{"compound": "amorphous InGaZnO4 with 6.9 OH per nm²", "system": "band of the O-H stretch of hydrogen-bonded OH bonded to Ga and In (one mode per cell) at the reacting site after the step O-SiH3* + H2O → O-SiH2(OH)* + H2 (earlier: SiH3(NiPr2) binds at O-H and loses NiPr2 as HNiPr2), 1.2 nm² cell", "method": "PBEsol", "remark": "not checked against measurements; one small patch, and a learned potential made the glass; the product may have lower forms; rough, from few k-points", "sum of the two in-plane components of the infrared intensity per cell [km/mol]": 2700}
{"compound": "Zr", "space_group": "P6₃/mmc", "system": "(101̄1) cleavage, cut between atomic planes 2.06 Å apart", "method": "RPBE on rescaled r²SCAN geometries", "remark": "not checked against measurements; may be of another magnetic state", "relaxed work of separation W_sep in the 1×1 surface cell (both surfaces combined) [J m-2]": 2.96, "unrelaxed work of separation (both surfaces combined) [J m-2]": 3.08, "peak cohesive stress in unrelaxed cleavage, approximated by the stress at r2SCAN's peak-stress opening [GPa]": 13.2}
{"compound": "VSi₂", "space_group": "P6₂22", "system": "O atoms randomly occupying interstitial sites, 5.8 per 100 lattice sites, begun with parallel moments", "method": "PBEsol", "remark": "the interstitials may not be on their most stable site; not fully relaxed", "RMS atomic displacement from lattice sites [Å]": 0.14, "maximum principal strain relative to the perfect crystal at equal volume, in any cell, ±2 percentage points [%]": 0.4, "mean number of silicon neighbours around an interstitial": 1.9, "mean number of vanadium neighbours around an interstitial": 2}
{"compound": "the reaction Ni(CH2CHCH2)Cp(g) + (CH3)2NNH2(g) → Ni(s) + 8/3 CH3CHCH2(g) + 2 HCN(g)", "method": "ωB97M(2) with measured sublimation enthalpies", "remark": "the same calculation in ωB97M-V missed its lab check", "heat of reaction at 298 K (ΔH) [eV]": 1.34}
{"compound": "HF-covered Ge(110):H (one H atop each top-layer Ge atom, 0.7 adsorbed HF per nm²)", "system": "removal of one surface atom as GeHF(g), 1.36 nm² cell", "method": "HSE06//r²SCAN+rVV10", "remark": "not checked against measurements; a rebuilt layer, which a real surface needn't reach; an upper bound", "E_removal (easiest site found, any ligands from the surface) [eV]": 3.32}
{"compound": "perovskite-phase BaZrO₃ with 1 lanthanum and 1 sodium co-substituted for barium in every 8 formula units", "system": "lowest arrangement found, stress-free, space group P-4m2, pseudocubic axes a ≤ b ≤ c", "method": "LDA", "remark": "the same calculation in r2SCAN+rVV10 missed its lab check", "ω_soft (E ∥ a) [cm⁻¹]": 64, "b-axis soft-mode frequency [cm⁻¹]": 64, "soft-mode frequency along the c axis [cm⁻¹]": 60, "ratio of the soft-mode dielectric strength to the ionic permittivity along a": 0.15, "proportion of the ionic dielectric response along b arising from the soft phonon": 0.15, "ratio of the soft-mode dielectric strength to the ionic permittivity along c": 0.26}
{"compound": "pristine (101) facet of anatase TiO₂", "system": "reaction Ti* + 4 CF3COOH(g) → Ti vacancy holding 4 H + Ti(CF3COO)4(g) at a top Ti atom (originally bonded to 5 O), 1.55 nm² cell", "method": "RPBE//r²SCAN+rVV10", "remark": "r2SCAN+rVV10 missed its lab check on which materials etch; the last uptake includes an O atom's return to its site", "net reaction energy per atom removed [eV]": 0.42}
{"compound": "orthorhombic Hf₀.₅Zr₀.₅O₂(100)/amorphous SiO₂ stack", "system": "added F atom (bonded to 1 Hf at 1.92 Å; 0.7 Å into the amorphous SiO2 from the interface) at an O vacancy with added 2 F (charge 0; at the interface) in a stack", "method": "PBEsol ΔSCF on HSE06 geometries", "remark": "atoms' shifts narrowly missed their lab check; one small model of the interface; the alloy is an ordered stand-in", "core-level F 1s binding energy (from the valence band maximum of orthorhombic Hf0.5Zr0.5O2, calibrated to one measured line) [eV]": 681.61}